Computed values

We ran r²SCAN on Si$_{6}$TiW$_{2}$ (space group #21) and found that its ε$_{2}$ at 0.5 eV excluding the intraband (Drude) term is 29, its ε$_{2}$ at 0.75 eV excluding the intraband (Drude) term is 29, its ε$_{2}$ at 1 eV excluding the intraband (Drude) term is 14, its ε$_{2}$ at 1.25 eV excluding the intraband (Drude) term is 8.9, its ε$_{2}$ at 1.5 eV excluding the intraband (Drude) term is 11 and its ε$_{2}$ at 2 eV excluding the intraband (Drude) term is 21.
When AgBaGeIr (space group #129) is calculated with r²SCAN, the ε$_{2}$ at 0.5 eV excluding the intraband (Drude) term is 14, the ε$_{2}$ at 0.75 eV excluding the intraband (Drude) term is 25, the ε$_{2}$ at 1 eV excluding the intraband (Drude) term is 18, the ε$_{2}$ at 1.25 eV excluding the intraband (Drude) term is 15, the ε$_{2}$ at 1.5 eV excluding the intraband (Drude) term is 15 and the ε$_{2}$ at 2 eV excluding the intraband (Drude) term is 14.
We ran r²SCAN on Sr3Rh2Ga4 (space group C2/m) and found that its ε$_{2}$ at 3 eV excluding the intraband (Drude) term is 8.0 and its ε$_{2}$ at 5 eV excluding the intraband (Drude) term is 4.4.
When Nd3NiGa10 (space group Pmmm) is calculated with r²SCAN, the ε$_{2}$ at 3 eV excluding the intraband (Drude) term is 22 and the ε$_{2}$ at 5 eV excluding the intraband (Drude) term is 9.3.
When As$_{2}$CaNi (space group #63) is calculated with r²SCAN, the ε$_{2}$ at 3 eV excluding the intraband (Drude) term is 9.0 and the ε$_{2}$ at 5 eV excluding the intraband (Drude) term is 8.2.
When BaHg$_{4}$K (space group #44) is calculated with r²SCAN, the ε$_{2}$ at 3 eV excluding the intraband (Drude) term is 9.7 and the ε$_{2}$ at 5 eV excluding the intraband (Drude) term is 2.7.
We ran r²SCAN on MgNb2Rh2 (space group P4/mbm) and found that its ε$_{2}$ at 0.5 eV excluding the intraband (Drude) term is 65, its ε$_{2}$ at 0.75 eV excluding the intraband (Drude) term is 41, its ε$_{2}$ at 1 eV excluding the intraband (Drude) term is 35, its ε$_{2}$ at 1.25 eV excluding the intraband (Drude) term is 37, its ε$_{2}$ at 1.5 eV excluding the intraband (Drude) term is 34 and its ε$_{2}$ at 2 eV excluding the intraband (Drude) term is 25.
When Ga$_{2}$La$_{3}$Zn (space group #123) is calculated with r²SCAN, the ε$_{2}$ at 0.5 eV excluding the intraband (Drude) term is 38, the ε$_{2}$ at 0.75 eV excluding the intraband (Drude) term is 27, the ε$_{2}$ at 1 eV excluding the intraband (Drude) term is 37, the ε$_{2}$ at 1.25 eV excluding the intraband (Drude) term is 46, the ε$_{2}$ at 1.5 eV excluding the intraband (Drude) term is 38 and the ε$_{2}$ at 2 eV excluding the intraband (Drude) term is 23.
When CaPdSi$_{2}$ (space group #63) is calculated with r²SCAN, the ε$_{2}$ at 3 eV excluding the intraband (Drude) term is 11 and the ε$_{2}$ at 5 eV excluding the intraband (Drude) term is 6.7.
When Ga$_{7}$Pt$_{4}$Y$_{3}$ (space group #12) is calculated with r²SCAN, the ε$_{2}$ at 0.5 eV excluding the intraband (Drude) term is 82, the ε$_{2}$ at 0.75 eV excluding the intraband (Drude) term is 60, the ε$_{2}$ at 1 eV excluding the intraband (Drude) term is 46, the ε$_{2}$ at 1.25 eV excluding the intraband (Drude) term is 38, the ε$_{2}$ at 1.5 eV excluding the intraband (Drude) term is 30 and the ε$_{2}$ at 2 eV excluding the intraband (Drude) term is 19.
We ran r²SCAN on Co$_{2}$FeSi (space group #123) and found that its ε$_{2}$ at 0.5 eV excluding the intraband (Drude) term is 24, its ε$_{2}$ at 0.75 eV excluding the intraband (Drude) term is 11, its ε$_{2}$ at 1 eV excluding the intraband (Drude) term is 8.9, its ε$_{2}$ at 1.25 eV excluding the intraband (Drude) term is 11, its ε$_{2}$ at 1.5 eV excluding the intraband (Drude) term is 13 and its ε$_{2}$ at 2 eV excluding the intraband (Drude) term is 23.
We ran r²SCAN+U on CrF$_{4}$In$_{2}$ (space group #139) and found that its ε$_{2}$ at 0.5 eV excluding the intraband (Drude) term is 0.93, its ε$_{2}$ at 0.75 eV excluding the intraband (Drude) term is 1.2, its ε$_{2}$ at 1 eV excluding the intraband (Drude) term is 1.6, its ε$_{2}$ at 1.25 eV excluding the intraband (Drude) term is 1.0, its ε$_{2}$ at 1.5 eV excluding the intraband (Drude) term is 1.0 and its ε$_{2}$ at 2 eV excluding the intraband (Drude) term is 0.77.